Computed values

Q: What does PBEsol give for Ti₂HfN₃ in P3̄m1 (+0.8% (112̄0) biaxial strain)?
A: The strain perpendicular to the (112̄0) plane is -0.494 %.

Task: estimate the PBEsol result for In3GaAl2Sb6 in P3m1 (-1.5% biaxial strain in the (11-20) plane).
Answer: strain perpendicular to the (112̄0) plane 1.150 %